Simulation summary

SiO₂ layer on the (111) surface of silicon, Si atom (bonded to 4 O at 1.59 to 1.64 Å; 5.4 Å into the amorphous SiO2 from the interface) in a stack
functional: PBEsol ΔSCF on HSE06 geometries
remark: atoms' shifts narrowly missed their lab check; one small model of the interface; the frozen core made Si's shifts 12% too large in test molecules; includes this model's interface dipole
Si 2p XPS peak shift towards higher binding energy from the average position inside the elemental silicon: 3.79 eV
Si 2p binding-energy shift in the initial-state approximation, referenced to the mean line inside the silicon: 1.47 eV
screening contribution to the Si 2p binding energy shift relative to the average in the interior of the Si layer: 2.32 eV